{"compound": "Sc7TaB24O48", "space_group": "P1", "method": "r²SCAN", "bulk elastic modulus [GPa]": 43}
{"compound": "trigonal Sn2Sb2Se5", "space_group": "P-3m1", "method": "r²SCAN+rVV10", "bulk elastic modulus [GPa]": 40}
{"compound": "trigonal SrGaSiH", "space_group": "P3m1", "method": "r²SCAN", "bulk elastic modulus [GPa]": 56}
{"compound": "tetragonal Ba3Ti2O6", "space_group": "I4/mmm", "method": "PBEsol", "bulk elastic modulus [GPa]": 108}
{"compound": "tetragonal Zr2TiRh3", "space_group": "P4/mmm", "method": "r²SCAN", "bulk elastic modulus [GPa]": 184}
{"compound": "BaZnIn", "space_group": "Pnma", "method": "r²SCAN+rVV10", "bulk elastic modulus [GPa]": 32}
{"compound": "rhombohedral Pd2Te3", "space_group": "R-3m", "method": "r²SCAN+rVV10", "bulk elastic modulus [GPa]": 66}
{"compound": "tetragonal Nb4CuSi", "space_group": "P4/mcc", "method": "r²SCAN+rVV10", "bulk elastic modulus [GPa]": 197}
{"compound": "YPdSn", "space_group": "Pnma", "method": "r²SCAN+rVV10", "bulk elastic modulus [GPa]": 104}
{"compound": "Ca3PbSe4", "space_group": "Pmmm", "method": "r²SCAN+rVV10", "bulk elastic modulus [GPa]": 54}
{"compound": "Ti5OsNb18O36", "space_group": "P3", "method": "r²SCAN+U", "bulk elastic modulus [GPa]": 157}
{"compound": "CdGaSbTe", "space_group": "Pmn21", "method": "r²SCAN+rVV10", "bulk elastic modulus [GPa]": 48}
{"compound": "SrTi5O11", "space_group": "P21/c", "method": "r²SCAN", "bulk elastic modulus [GPa]": 130}
{"compound": "perovskite strontium tantalum oxynitride", "method": "r²SCAN", "bulk elastic modulus [GPa]": 196}
{"compound": "tetragonal LaSnO", "space_group": "P4/nmm", "method": "r²SCAN+rVV10", "bulk elastic modulus [GPa]": 75}
{"compound": "tetragonal Tb4P3S", "space_group": "I4/mmm", "method": "r²SCAN+rVV10", "bulk elastic modulus [GPa]": 98}
{"compound": "monoclinic Sc2Ti2N3", "space_group": "C2/m", "method": "r²SCAN", "bulk elastic modulus [GPa]": 190}
{"compound": "hexagonal SrGa2As2", "space_group": "P63/mmc", "method": "r²SCAN", "bulk elastic modulus [GPa]": 58}
{"compound": "monoclinic Li9BaPd3", "space_group": "C2/m", "method": "r²SCAN", "bulk elastic modulus [GPa]": 30}
{"compound": "orthorhombic CdGaON", "space_group": "Pca21", "method": "r²SCAN+rVV10", "bulk elastic modulus [GPa]": 152}
{"compound": "triclinic Ca10AlTi8NbSi10O50", "space_group": "P-1", "method": "r²SCAN+U", "bulk elastic modulus [GPa]": 135}
{"compound": "cubic nickel disulfide", "method": "r²SCAN", "bulk elastic modulus [GPa]": 94, "experimental value": "bulk modulus = 109 GPa (vaesite, linear P-V fit to 4 GPa, static compression)"}
{"compound": "rhombohedral Sr3NiPtO6", "space_group": "R-3c", "method": "r²SCAN", "bulk elastic modulus [GPa]": 121}
{"compound": "orthorhombic CaFe6Al6", "space_group": "Immm", "method": "r²SCAN", "bulk elastic modulus [GPa]": 115}
{"compound": "monoclinic Mg3Ga2Se6", "space_group": "C2", "method": "r²SCAN+rVV10", "bulk elastic modulus [GPa]": 43}
{"compound": "hexagonal Hf5Si3N", "space_group": "P63/mcm", "method": "r²SCAN+rVV10", "bulk elastic modulus [GPa]": 176}
{"compound": "orthorhombic Na2GeOS2", "space_group": "Cmc21", "method": "r²SCAN", "bulk elastic modulus [GPa]": 33}
{"compound": "monoclinic KGdCuO3", "space_group": "P21/m", "method": "r²SCAN+U+rVV10", "bulk elastic modulus [GPa]": 90}
{"compound": "monoclinic Gd3LuTa12O36", "space_group": "Cm", "method": "r²SCAN", "bulk elastic modulus [GPa]": 147}
{"compound": "PaCr2B6", "space_group": "Immm", "method": "r²SCAN", "bulk elastic modulus [GPa]": 270}
{"compound": "tetragonal Sm2CoGa8", "space_group": "P4/mmm", "method": "PBEsol", "bulk elastic modulus [GPa]": 86}
{"compound": "tetragonal La5BiTe4", "space_group": "I4/mmm", "method": "r²SCAN+rVV10", "bulk elastic modulus [GPa]": 59}